Computed values

Q: What does r²SCAN+rVV10 give for Fm-3m Cu(110) on I4/m Nb5Se4(110)?
A: The interface separation energy is 1.77 J m⁻², the d_min (film–substrate) is 2.27 Å and the work function of Cu minus that of Nb5Se4 is 0.781 eV.

Task: estimate the r2SCAN meta-GGA result for MoSi2-type FeAl2.
Answer: maximum local magnetic moment 0.91 μ_B, saturation magnetization 0.00 T, Fermi-level spin polarization magnitude 0.00 % and ferromagnetic stabilization energy relative to the lowest competing magnetic order -18 meV per magnetic atom